r²SCAN+rVV10 run on HCOOH adsorbed on bare Ru(0001), coverage 0.99 per nm², reacted: split into CHO2 (on Ru) and H (on Ru), 1 C-H bond opened (remark: this method missed its lab check; other products may be lower) finished: reactive adsorption energy from the gas (negative if exothermic) = -1.62 eV
r²SCAN+rVV10 run on WCl5 adsorbed on bare Si(100), with buckled dimers (p(2×2)), coverage 0.85 per nm², reacted: split into WCl3 (on Si) and 2 × Cl (on Si), 2 W-Cl bonds opened (remark: this method missed its lab check; other products may be lower) finished: reactive adsorption energy from the gas (negative if exothermic) = -4.62 eV